{"compound": "delafossite copper gallium oxide", "space_group": "R-3m, #166", "system": "(0001)-plane biaxial strain: +1.2%", "method": "PBEsol", "remark": "doubtful", "lattice thermal conductivity along the c axis at 300 K [W/(m K)]": 36.86, "mean lattice thermal conductivity at 300 K with a single isotope of each element [W/(m K)]": 24.57}
{"compound": "GaAl2N3", "space_group": "I4/mmm, #139", "system": "uniaxially strained by +2% along [100]", "method": "PBEsol", "remark": "doubtful", "lattice thermal conductivity along the c axis at 300 K [W/(m K)]": 16.58}